Calculated properties

DFT (PBE) run on monoclinic Cs2HfTe3 (C2/c) finished: net magnetic moment μ = 0.00 Bohr magnetons per atom
r2SCAN meta-GGA run on Rh7B3 (P63mc) finished: net magnetic moment μ = 0.00 Bohr magnetons per atom
r2SCAN+rVV10 run on Sr2Sc2S5 (Cmcm) finished: heat of formation = -2.30 eV per atom
r2SCAN meta-GGA run on orthorhombic Rb2NaLaAs2 (Ibam) finished: volume per atom = 36.4 Å³/atom
r2SCAN+U run on K2NiF5 (Pbam) finished: heat of formation = -2.54 eV per atom
r2SCAN meta-GGA run on USb2O6 (C2/m) finished: net magnetic moment μ = 0.00 Bohr magnetons per atom
r2SCAN meta-GGA run on tetragonal KMn2N2 (I4/mmm) finished: max. atomic moment = 3.04 Bohr magnetons, net magnetization = 0.00 T, modulus of the electron spin polarization P(EF) = 0.0 %, FM stabilisation energy against the most favourable competing order = -281.4 meV per magnetic atom
HSE06 hybrid DFT run on In2O2(CN2) (P2/m) finished: calculated direct gap Eg^dir = 3.82 eV
a test of r2SCAN+U's magnetic order (no splitting calculated) run on orthorhombic CuCrO4 (Cmcm) finished: average altermagnetic spin splitting (HSE06) = 0.000 eV
r2SCAN+U run on rhombohedral Ba3Fe4CrO12 (R3) finished: calculated direct gap Eg^dir = 2.24 eV
r2SCAN meta-GGA run on orthorhombic MnFe2Se4 (I222) finished: calculated density = 4.58 g/cm^3, formation energy ΔEcp relative to the most competing phases = 44 meV atom⁻¹, cohesive energy Ec = 3.75 eV per atom
HSE06 hybrid DFT run on Ba2CuAuAs2 (P-3m1) finished: heat of formation = -0.96 eV per atom